o-HfO2 (No. 29), Al dopant on a Hf site / HSE06 hybrid DFT (remark: the host's gap may be too narrow; not checked against measurements) / trap level E_t − E_v (+/−): 1.29 eV / trap depth E_c − E_t (+/−): 4.79 eV
4H-SiC, Zn dopant on a Si site, minimum-energy configuration at every charge state / r2SCAN meta-GGA (remark: the spin is unsure; not checked against measurements) / trap level E_t − E_v (0/−): 0.58 eV / pressure coefficient of the (0/-1) transition level relative to the valence band maximum: 2 meV/GPa / shift per unit pressure of the (0/-1) trap depth measured from the conduction band edge, E_C − E_T: 0 meV/GPa
beta-Si3N4, N vacancy, at the N site with 3 Si neighbors (average distance 1.73 Å), spin moment 0 μB in the +3 charge state and 1 μB in the +2 charge state / HISS (remark: one charge is never the lowest (negative U); this method missed its lab check) / trap level E_t − E_v (3+/2+): 1.63 eV / trap depth E_c − E_t (3+/2+): 5.00 eV